{"compound": "α-cristobalite SiO2(101) with 4.9 single silanols per nm²", "system": "reaction O-ZnCl* + H → O-Zn* + HCl (ligand's removal by a hydrogen atom; following O-H* + ZnCl2 → O-ZnCl* + HCl; the grafted Zn is bonded to one O and one OH of the surface), 1.63 nm² cell", "method": "HSE06-D3(BJ)//r2SCAN+rVV10", "remark": "not checked against measurements", "activation barrier relative to the adsorbed state [eV]": 0.50, "saddle-point energy relative to the separated reactants [eV]": 0.49, "reverse reaction barrier relative to the adsorbed product state [eV]": 0.71, "overall energy barrier including desorption (largest rise from any state to a later one) [eV]": 0.56}